Calculated properties

We ran r2SCAN+rVV10 on rev-vdW-DF2 geometries on one V atom on free-standing monolayer 1H-TaS2 with O in place of one S of the upper face (remark: not checked against measurements; noisy, as this method makes the sheet falsely magnetic) and found that its out-of-plane diffusion barrier across the sheet from the top side, from the landing site is 2.95 eV and its activation energy for passing through the sheet from below, starting from the landing site is 2.69 eV. We ran PBEsol on HSE06 geometries on S on N's site next to Si on Al's site in wurtzite AlN [P63mc] (charge +1, spin 1/2, about Cs symmetry, nucleus: Si with 3 N at 1.77 to 1.78 Å and 1 S at 2.30 Å, part of the defect and with the most spin) (remark: the isotropic part lacks core polarization) and found that its isotropic part of the ²⁹Si hyperfine tensor is -271 MHz and its anisotropic ²⁹Si hyperfine constant b (A∥ = a + 2b) is -40.6 MHz. When one hafnium atom incorporated on the silicon sublattice of NiSi at 3.3 Å below the Ni/Si-terminated (010) face (cell edges b₀ < a₀ < c₀) is calculated with rev-vdW-DF2 (remark: this method missed its lab check on pure metals), the formation energy of substitutional Hf on the Si site (referenced to the elemental solids) is 0.41 eV and the energy of the impurity at this site relative to the same kind of site 5.0 Å deep (negative means more stable here) is -0.38 eV. We ran RPBE on rescaled r2SCAN geometries on a free-standing 0.52 nm thick (0001) film of Pd2Al3 [P-3m1] (5 atomic layers, both faces Al-terminated and cut 1.02 Å above the next Pd layer, 300 K, current along [11-20]) (remark: not checked against measurements) and found that its width-normalized ballistic conductance at ΔEF = -0.2 eV is 5.79 G₀/nm, its width-normalized ballistic conductance at ΔEF = -0.1 eV is 5.38 G₀/nm, its width-normalized ballistic conductance at ΔEF = +0.1 eV is 4.09 G₀/nm and its width-normalized ballistic conductance at ΔEF = +0.2 eV is 4.56 G₀/nm. We ran DFT-r2SCAN on an O atom (bonded to 3 In and 1 Zn; 3.68 Å from the defect) at an O vacancy holding one H (charge +1; as H on metal; the missing O was bonded to 4 In; nearest metals In at 2.0 Å, In at 2.0 Å, In at 2.3 Å, In at 3.6 Å and In at 3.6 Å) in a-InGaZnO (In:Ga:Zn = 5:1:3) (remark: such values missed their lab check; a learned potential made the glass) and found that its ¹⁷O NMR quadrupolar coupling parameter C_Q is 1.43 MHz and its quadrupolar asymmetry is 0.20. When CdTe:Br (F-43m, N_Br = 4.5×10²⁰ cm⁻³, 3.12% of Te sites) (non-SOC calculation, ordered array of charge-neutral dopants, undoped r2SCAN+rVV10 cell parameters) is calculated with LAK on r2SCAN geometries (remark: the same calculation in HSE06 missed its lab check; the sampled k-points may miss some valleys), the m*_opt (electrons) is 0.371 m0 and the unscreened plasma frequency is 1.30 eV. We ran HSE06 ΔSCF on r2SCAN+rVV10 geometries on an N atom (bonded to 2 C and Hf, and to Ge of the surface; one of 2 alike) of intact adsorbed Hf(NMe2)4 on p(2×2) asymmetric-dimer reconstruction of clean Ge(100) (coverage 0.78 × 10¹⁴ cm⁻²) (remark: not checked against measurements) and found that its N 1s XPS peak shift in binding energy, with N bonded to 2 C and one Hf in vapor-phase Hf(NMe2)4 set to zero is 0.76 eV. When Si-O scission by HOAc (aqueous, SiO2 modeled as the cluster SiF3-OSiH3) (3 extra explicit H2O, [etchant] = 1 M, associative pathway) is calculated with PBE0-D3(BJ)/SMD//B3LYP-D4 (remark: this method missed its lab check), the ΔG(separated reactants → reactant complex) at 25 °C is 29.4 kJ mol⁻¹, the G_rel of the 1st TS (forming Si–O bond, 25 °C, zero at separated reactants) is 41.8 kJ mol⁻¹, the ΔG of the first intermediate (adduct) vs. separated reactants at 25 °C is 15.1 kJ mol⁻¹, the Gibbs energy of the Si–O bond-forming transition state (TS2) at 25 °C measured from the reactants at infinite separation is 36.4 kJ mol⁻¹, the ΔG(IM2) relative to isolated reactants (adduct, T = 25 °C) is 20.9 kJ mol⁻¹ and the ΔG(TS3, 2 H transfers) vs. separated reactants at 25 °C is 39.8 kJ mol⁻¹. We ran PBE0-D3(BJ) on r2SCAN+rVV10 geometries on the reaction Si-O + H2 → Si-H + H-O of one molecule with one Si-O bond in amorphous-phase La2Si2O7 (for cleavage of an individual 1.59 Å Si–O bond chosen for a low-lying transition state, target Si bearing 4 O, departing O shared by 1 Si and 2 La at 94° and 114° to that bond) (remark: not checked against measurements; a learned potential made the glass; the search is unsure in glasses with a metal) and found that its relative energy ΔE of the reactant complex (free gas + empty glass = 0) is -0.11 eV. When cyclo[CCHCHCHCH] adsorbed on Si-terminated PtSi(011) (axes b < a < c) precovered with 12.7 Pt per nm² (1.58 nm² surface supercell) is calculated with rev-vdW-DF2 (remark: this method missed its lab check on clean surfaces; the surface itself rearranges; the layer rearranges into a lower form than its reference; an adsorbed state may be short-lived; the layer is metastable), the reaction energy of formation from gaseous CH4 and gaseous H2 is 5.43 eV and the ΔE_ads relative to the clean surface (positive = weaker adsorption) is 0.09 eV. We ran r2SCAN on r2SCAN+rVV10 geometries on a Cl atom (bonded to Al of the surface; one of 2 alike) of the adsorbed product of the step SiH2Cl* → SiH2* + Cl* (earlier: SiH2Cl2 dissociates at its bond to Cl) on bare Al(111) (coverage 0.91 per nm²) (remark: the product may have lower forms) and found that its Cl Bader charge (ground state) is -0.82 e, its Bader charge on core-ionised Cl, counting the hole's positive charge is -0.10 e, its adsorbate's uptake of Bader electrons in response to core ionisation (overstates the charge transfer) is 0.42 and its CLS_max − CLS_min for Cl 2p3/2 over like atoms (initial state) is 0.12 eV. We ran DFT-PBEsol on Si diffusion along the Σ5 (210)[001] symmetric tilt grain boundary in bcc W (remark: the same calculation in r2SCAN missed its lab check; may depend on the cell's width) and found that its energy of the Si–vacancy pair on the W lattice sites above the Si ground-state configuration there is 1.44 eV. We ran HSE06 on r2SCAN geometries on an In atom (bonded to 4 O; 3.52 Å from the defect) at interstitial H (charge +1; as a hydroxyl; nearest metals Ga at 2.4 Å, Ga at 2.7 Å, Ga at 2.7 Å, Ga at 3.4 Å and In at 3.5 Å) in amorphous In-Ga-Zn oxide (In:Ga:Zn = 2:3:1) (remark: such values missed their lab check, which had only other elements; a learned potential made the glass) and found that its indium-115 quadrupolar coupling C_Q is 203 MHz. When a surface Co atom (bonded to 9 Co, and to Ge of the adsorbate; level with the adsorbate-free surface's top heavy atom; one of 2 alike) beside reacted GeCl4 (split into Ge (on Co) and 4 × Cl (on Co)) on bare Co(0001) (coverage 1.19 per nm²) is calculated with RPBE ΔSCF on r2SCAN+rVV10 geometries (remark: its lab check passed, but had no case like this; its calibration, in a metal, may not carry over; other products may be lower; about the mean of a spin-split line), the EB(Co 2p3/2) (EF = 0, calibrated to one experimental line) is 778.18 eV. We ran PBE0-D3(BJ)//ωB97X-D3(BJ) on the gas-phase dissociative ionization e⁻ + Hf(OMe)4(OMe2) → Hf(OMe)4⁺ + Me2O + 2 e⁻ (remark: not checked against measurements) and found that its thermochemical reaction threshold ΔE(0 K) is 9.33 eV. When substitutional Ga on the Zr site in amorphous ZrB2 (arithmetic mean over sites) is calculated with DFT-r2SCAN (remark: not checked against measurements; a learned potential made the glass; some hops differ from the host atom's; only 2 sites gave a value; sites were chosen for an easy hop of the host's atom), the vacancy-mechanism activation energy referenced to Zr self-diffusion, ΔEm − Eb with Eb positive for attraction is -0.83 eV. We ran DFT-r2SCAN on an O atom (bonded to 3 In and 1 Ga; 3.13 Å from the defect) at an O vacancy holding one H (charge +1; as H on metal; the missing O was bonded to 3 In; nearest metals In at 1.9 Å, In at 2.1 Å, In at 2.3 Å, In at 3.1 Å and Ga at 3.3 Å) in a-InGaZnO (In:Ga:Zn = 2:1:1) (remark: not checked against measurements; a learned potential made the glass; without the cell's charged background, about 0.2 eV higher per unit of positive charge; with the core hole its sign may differ) and found that its ΔEB(O 1s, initial state) with respect to the pristine-film O average is 0.76 eV and its O 1s binding energy shift without final-state effects, relative to the same atom in the absence of the defect is 0.16 eV. We ran r2SCAN on HSE06 geometries on a lanthanum substitutional on aluminum adjacent to a lanthanum substitutional on aluminum in α-Al2O3 (charge +1, spin 1/2, about C1 symmetry, nucleus: O with 2 Al at 1.88 to 1.94 Å and 2 La at 2.20 to 2.41 Å, 2.16 Å from the atom with the most spin) (remark: in a test radical the isotropic part was over 25% off the all-electron value) and found that its a_iso(¹⁷O) is -75.3 MHz and its A_dip(¹⁷O) (A∥ = A_iso + 2A_dip) is -60.2 MHz. We ran rev-vdW-DF2 on an ordered monolayer of the carboxylic acid C7H6O2 (R-COOH → RCOO* + ½ H2, R = phenyl) on pristine TiC(100) (packing density 4.29 molecules/nm², 2 per supercell) (remark: this kind of calculation missed its lab check; such changes were mostly too negative) and found that its change in work function after coating (Δφ) is -0.79 eV. We ran DFT-r2SCAN on a Zn atom (bonded to 5 O; 2.54 Å from the defect) at interstitial H (charge -1; as a hydroxyl; nearest metals Ga at 2.4 Å, Zn at 2.5 Å, In at 2.6 Å, In at 2.8 Å and In at 2.9 Å) in amorphous In-Ga-Zn oxide (In:Ga:Zn = 3:1:1) (remark: not checked against measurements; a learned potential made the glass; it may ionize in a larger cell; metals trap two of the electrons, and in HSE06 such forms are almost never as stable as charge +1; includes a lasting rearrangement of the glass; without the cell's charged background, about 0.2 eV higher per unit of positive charge; with the core hole its sign may differ) and found that its ΔEB(Zn 1s, initial state) with respect to the pristine-film Zn average is -0.14 eV and its Zn 1s binding energy shift without final-state effects, relative to the same atom in the absence of the defect is -0.08 eV. We ran r2SCAN+rVV10 on initially clean diamond(100)-(2×1) with symmetric dimers after adsorption of 4.0 Cl atoms per nm² (surface unit cell of 1.01 nm²) (remark: r2SCAN+rVV10's magnetism here may be an artefact) and found that its pre-modification mean Bader charge of surface C that becomes bonded to 1 added Cl is -0.04 e, its mean net atomic charge (Bader) after modification, surface C with 1 added Cl neighbours is 0.15 e, its initial mean bond distance to back-bonded C neighbors, intact bonds, for surface C that takes up 1 added Cl is 1.469 Å and its mean C–C back-bond length after modification, intact back bonds of surface C bonded to 1 added Cl is 1.571 Å. We ran HISS on an S vacancy with added H near the interface of h-BN on monolayer MoS2 (1.5 Å into the monolayer MoS2 from interface 1) (remark: one site in one model; includes a wider rearrangement of the stack; a broken-symmetry spin state; not checked against measurements) and found that its Eb(H) at constant q = -1 (vs. free H atom, Eb > 0 means bound) is 2.83 eV and its H binding energy vs. the free atom, positive when bound, EF at the 1L-MoS2 CBM is 2.82 eV. We ran DFT-HSE06 on a vacancy of S in zinc-blende ZnS [F-43m] (net spin 1 μB at charge +1 and 0 μB at charge 0) (remark: one charge is never the lowest (negative U); such values missed their lab check) and found that its reorganisation energy λ for q = +1, starting at the q = 0 equilibrium geometry is 1.25 eV and its reorganisation energy λ for q = 0, starting at the q = +1 equilibrium geometry is 1.27 eV. When a copper substitutional on hafnium in HfZrO4 [Cmmm, No. 65] is calculated with r2SCAN with HSE06 band edges (remark: a further charge may be stable; this method missed its lab check), the highest stable charge q is 0.00 e and the lower limit of the stable charge states is -3 e. We ran DFT-r2SCAN on a boron substitutional on gallium adjacent to a lithium substitutional on gallium in wurtzite GaN (charge -2, atom: N with 1 B at 1.55 Å, 2 Ga at 1.93 Å and 1 Li at 2.14 Å, 1.5 Å from the defect) and found that its net Bader charge on N in the ground state is -1.83 e and its change in N Bader charge relative to the perfect crystal is -0.22 e. When an added S atom (bonded to 1 O at 1.67 Å, 1 Ga at 2.28 Å and 1 In at 2.57 Å; 1.6 Å into the amorphous InGaZnO4 from the interface) at an O vacancy with added S (charge +2; 1.6 Å into the amorphous InGaZnO4 from the interface) in a stack of amorphous Al2O3 on amorphous InGaZnO4 is calculated with PBEsol ΔSCF on HSE06 geometries (remark: atoms' shifts narrowly missed their lab check; one small model of the interface), the S 2p3/2 core-level binding energy referenced to the a-InGaZnO4 VBM (calibrated against one experimental line) is 162.47 eV. When cubic zinc-blende Al0.67Sc0.33N with 2.08% of the cations substituted by Zn and 2.08% by Hf (fully relaxed Al30Sc16HfZnN48 supercell, one special quasi-random structure) is calculated with DFT-PBEsol (remark: not checked against measurements), the energy referenced to the wurtzite polymorph is 108.4 meV per formula unit. When an O atom (bonded to 1 In and 2 Ga; 3.44 Å from the defect) at interstitial H (charge -1; as a hydroxyl; nearest metals Ga at 2.4 Å, Zn at 2.4 Å, In at 2.5 Å, In at 2.8 Å and Ga at 3.3 Å) in a-InGaZnO4 obtained at a quenching rate of 3 K ps⁻¹ is calculated with HSE06 on r2SCAN geometries (remark: such values missed their lab check; a learned potential made the glass; it may ionize in a larger cell; metals trap two of the electrons, and in HSE06 such forms are almost never as stable as charge +1; includes a lasting rearrangement of the glass), the ¹⁷O NMR quadrupolar coupling parameter C_Q is 4.69 MHz. We ran LAK on r2SCAN geometries on an O atom (bonded to 1 In and 3 Zn; 2.70 Å from the defect) at an O vacancy with one H 3.6 Å away (charge -1; as H on metal; the missing O was bonded to 1 Ga and 3 Zn; the metals nearest to the vacant site are Zn at 1.2 Å, Ga at 1.6 Å, Zn at 2.4 Å, Ga at 3.0 Å and Ga at 3.5 Å) in a-InGaZnO (In:Ga:Zn = 1:3:2) (remark: such values missed their lab check; a learned potential made the glass; metals trap two of the electrons, and in HSE06 such forms are almost never as stable as charge +1) and found that its ¹⁷O NMR quadrupolar coupling parameter C_Q is -1.69 MHz. When SiHCl3* → SiHCl2* + Cl* over Si-terminated CoSi2(111) in the presence of 3.4 acetylacetonate (acac) per nm² (1.49 nm² cell, acac: acetylacetonate) is calculated with harmonic transition-state theory on rev-vdW-DF2 (remark: this method missed its lab check on clean surfaces' barriers; the layer has a lower arrangement that the search missed; the barrier may be too high, as the path starts above the reactants' lowest state; counts from the reactant's rearranged layer; the top may be too high, as its layer is in a higher form than the reactant's; the barrier may be too low, as DFT didn't follow the whole path), the log10 of the reactive sticking probability at 300 °C, assuming no blocking by the layer is -16.9. When a platinum substitutional on gallium in zinc-blende GaAs [F-43m, No. 216] (0 charge state, S = 3/2, nearly tetrahedral (Td) symmetry) is calculated with r2SCAN on HSE06 geometries (remark: the ground state is unsure), the total spin population on the As atoms is 1.60 electrons, the total spin population on the Ga atoms is 0.47 electrons and the total spin population on the Pt atoms is 0.94 electrons. We ran HSE06 at r2SCAN's lattice on a sulfur substitutional on phosphorus adjacent to the hydrogen interstitial in ZB InP (q = 0, C3v) (remark: the structure may be metastable in r2SCAN) and found that its H–In bond length at the defect (64-site supercell, single k-point) is 1.869 Å and its ⟨d(S–In)⟩ (defect S, 3 neighbors, 64-site cell, 1 k-point) is 2.576 Å.